InGaS2 (space group P3m1), ultrathin sheet, 2 layers by PET-MAD-S 1.6+D3(BJ) (machine-learned potential) => energy of cleavage 0.31 J m-2
W2Mo (space group Cmme), (110) facet, 6.4 Å film by DFT-PBE => average DOS within approximately ±0.2 eV of the Fermi level 0.981 states/eV per atom
RuOCl2 (space group Immm), ultrathin sheet, 3 layers by PBE+D3(BJ) (remark: doubtful) => energy of cleavage 0.11 J m-2
GeSi4 (space group R3m), neutral Si vacancy (site 7 of 8), 30-atom cell by DFT-PBEsol => calculated HOMO-LUMO gap 0.000 eV